Calculated properties

compound, symmetry, system, method, remark, result
tetragonal AlGeO8SiTa, I-4m2, (001) in-plane biaxial strain of +1%, LDA, -, "energy relative to the unstrained cell 2.536 meV/atom; mean in-plane stress, positive in tension 4.426 GPa"
orthorhombic AuPb4, Ccce, applied [100]–[001] shear of +1.5%, EAM (force field), -, energy relative to the unstrained cell 0.192 meV/atom; shear stress 0.141 GPa
BiSbSeTe2, -, "isolated sheet, +0.5% in-plane biaxial strain", GGA-PBE, -, "energy relative to the unstrained cell 0.336 meV/atom; mean in-plane stress, positive in tension 0.367 N/m"
monoclinic CoCuN4Sr4, C2/m, "+1% (001) biaxial strain, out-of-plane dimension fixed", PET-MAD-S 1.6 (machine-learned potential), -, "energy relative to the unstrained cell 1.936 meV/atom; mean in-plane stress, positive in tension 1.667 GPa"
PdSeO3, -, "sheet, +1.5% biaxial strain in its plane", r²SCAN, doubtful: it includes the strain energy of another functional's geometry, energy relative to the unstrained cell -0.247 meV/atom
cubic carbon, Fd-3m, applied [110]–[001] shear of +3.6%, MEAM (force field), -, energy relative to the unstrained cell 10.42 meV/atom; shear stress 16.48 GPa
KMgSb, P4/nmm, -3% biaxial strain in the (110) plane, GGA-PBE, -, "energy relative to the unstrained cell 9.496 meV/atom; mean in-plane stress, positive in tension -1.671 GPa"
monoclinic Al2In4N3P3, Cm, applied [010]–[100] shear of +2.25%, PET-OMat-S (machine-learned potential), -, energy relative to the unstrained cell 1.177 meV/atom; shear stress 0.878 GPa
cubic GaIn3P4, P-43m, -1% strain applied along the [110] axis, MACE-MPA-0+D3(BJ) (machine-learned potential), -, "energy relative to the unstrained cell 0.690 meV/atom; uniaxial stress, positive in tension -0.914 GPa"
tetragonal BaCdSb2, I4/mmm, (001) in-plane biaxial strain of -3%, PET-OMAD-S (machine-learned potential), -, "energy relative to the unstrained cell 16.36 meV/atom; mean in-plane stress, positive in tension -2.971 GPa"
MnFe2PdNi8, P4mm, "+1.5% uniaxial strain along [001], other dimensions held", PET-OMat-S (machine-learned potential), -, "energy relative to the unstrained cell 1.756 meV/atom; uniaxial stress, positive in tension 3.292 GPa"
Ge2Sb2Te5, Cm, -2% biaxial strain in the (001) plane, MACE-MPA-0 (machine-learned potential), -, "energy relative to the unstrained cell 5.803 meV/atom; mean in-plane stress, positive in tension -1.458 GPa"
trigonal Mo2W, P-3m1, "under uniaxial strain of +2.4% in the [0001] direction, other dimensions fixed", PET-OMAD-S (machine-learned potential), -, "energy relative to the unstrained cell 10.32 meV/atom; uniaxial stress, positive in tension 8.590 GPa"
trigonal F9Lu2Y, P-3m1, +1% strain applied along the [11-20] axis, GGA-PBEsol, -, "energy relative to the unstrained cell 0.327 meV/atom; uniaxial stress, positive in tension 1.288 GPa"
monoclinic NiSi4Ti3, Pm, "under uniaxial strain of +1.5% in the [001] direction, other dimensions fixed", MACE-MPA-0 (machine-learned potential), -, "energy relative to the unstrained cell 1.657 meV/atom; uniaxial stress, positive in tension 2.496 GPa"
tetragonal Nb4Ru5Ti, P4/mmm, applied [001]–[100] shear of +1.8%, PET-OMat-S (machine-learned potential), -, energy relative to the unstrained cell 0.984 meV/atom; shear stress 1.105 GPa
WZrS4, -, "sheet, +1% uniaxial strain in its plane, at right angles to a shortest lattice vector", PET-OMAD-S (machine-learned potential), -, "energy relative to the unstrained cell 0.798 meV/atom; uniaxial stress, positive in tension 0.791 N/m"
monoclinic GeN8Si5, Pm, -1.2% strain applied along the [010] axis, PET-MAD-S 1.6 (machine-learned potential), -, "energy relative to the unstrained cell 2.499 meV/atom; uniaxial stress, positive in tension -6.061 GPa"
tetragonal GeO4Si, P-421m, +1% strain applied along the [001] axis, rigid-ion Morse (force field), -, "energy relative to the unstrained cell 1.177 meV/atom; uniaxial stress, positive in tension 4.263 GPa"
tetragonal TaW6, I4/mmm, "+1.5% (001) biaxial strain, out-of-plane dimension fixed", PET-MAD-S 1.6 (machine-learned potential), -, "energy relative to the unstrained cell 11.40 meV/atom; mean in-plane stress, positive in tension 7.302 GPa"
trigonal Se5Te3W4, P3m1, -1% strain applied along the [1-100] axis, SevenNet-0+D3(BJ) (machine-learned potential), -, "energy relative to the unstrained cell 0.523 meV/atom; uniaxial stress, positive in tension -0.773 GPa"
CuCo2AlO4, C2/m, +0.75% biaxial strain in the (001) plane, PET-OMAD-S (machine-learned potential), -, "energy relative to the unstrained cell 1.266 meV/atom; mean in-plane stress, positive in tension 2.708 GPa"
orthorhombic AlGa3P4, Amm2, (001) in-plane biaxial strain of +1%, GFN1-xTB (tight binding), -, "energy relative to the unstrained cell 1.392 meV/atom; mean in-plane stress, positive in tension 1.008 GPa"
InGa2N3, Cm, "+2% biaxial strain in the (100) plane, other dimensions held", SevenNet-0 (machine-learned potential), -, "energy relative to the unstrained cell 11.14 meV/atom; mean in-plane stress, positive in tension 6.509 GPa"
hexagonal Pd2SeTe, P-6m2, "+2% (0001) biaxial strain, out-of-plane dimension fixed", PET-MAD-S 1.6 (machine-learned potential), -, "energy relative to the unstrained cell 11.07 meV/atom; mean in-plane stress, positive in tension 4.155 GPa"
orthorhombic Hf2NbO8Ti, Pmmm, (100) in-plane biaxial strain of -1.2%, SevenNet-0 (machine-learned potential), -, "energy relative to the unstrained cell 3.221 meV/atom; mean in-plane stress, positive in tension -3.598 GPa"
MgZn3O4, Amm2, +0.75% uniaxial strain along [001], CHGNet 0.3.0 (machine-learned potential), -, "energy relative to the unstrained cell 0.146 meV/atom; uniaxial stress, positive in tension 0.532 GPa"
Fe2O3, R-3c, +1% biaxial strain in the (10-10) plane, rigid-ion Morse (force field), -, "energy relative to the unstrained cell 2.297 meV/atom; mean in-plane stress, positive in tension 3.839 GPa"
rhombohedral CHfSeZr, R3m, (0001) in-plane biaxial strain of +2.4%, r²SCAN, doubtful: it includes the strain energy of another functional's geometry, energy relative to the unstrained cell 0.547 meV/atom
tetragonal Ag5Cl4F, I4/mmm, "+3% (100) biaxial strain, out-of-plane dimension fixed", GGA-PBEsol, -, "energy relative to the unstrained cell 11.78 meV/atom; mean in-plane stress, positive in tension 3.005 GPa"
monoclinic GeSi3TaTi, C2, (100) in-plane biaxial strain of -2.4%, PET-OMAD-S (machine-learned potential), -, "energy relative to the unstrained cell 19.34 meV/atom; mean in-plane stress, positive in tension -9.279 GPa"
rhombohedral Co3GePdSi3, R3, "+2% (0001) biaxial strain, out-of-plane dimension fixed", PET-MAD-S 1.6 (machine-learned potential), -, "energy relative to the unstrained cell 9.513 meV/atom; mean in-plane stress, positive in tension 6.078 GPa"